{"formula": "Mo(CO)6 on an amorphous Si2N2O substrate functionalized with NH2 (1.7/nm²), OH (3.4/nm²) and NH (3.4/nm²)", "case": "adsorbed as the whole molecule, 0.85 per square nanometre", "xc": "r2SCAN+rVV10", "remark": "one small patch, and a learned potential made the glass; the surface is metastable, as it has a lower form", "shortest nonbonded distance from adsorbate O to surface Si [Å]": 3.18}
{"formula": "acetic acid adsorbed on Si(100)-(2×1), with one H on each dimer atom", "case": "adsorbed as the whole molecule, 0.85 per square nanometre", "xc": "r2SCAN+rVV10", "remark": "at best metastable, as a reacted form is lower in r2SCAN+rVV10", "shortest nonbonded distance from adsorbate O to surface Si [Å]": 3.16, "largest change in C-O bond length on adsorption [Å]": -0.010, "largest change in C-H bond length on adsorption [Å]": 0.006, "largest change in C-C bond length on adsorption [Å]": -0.002}
{"formula": "W(CO)6 precursor or reactant on a dried a-SiO2 film surface with strained, exposed Si and 1.4 free OH/nm²", "case": "adsorbed as the whole molecule, 0.69 per square nanometre", "xc": "r2SCAN+rVV10", "remark": "one small patch, and a learned potential made the glass; the surface is metastable, as it has a lower form", "shortest nonbonded distance from adsorbate O to surface Si [Å]": 3.13}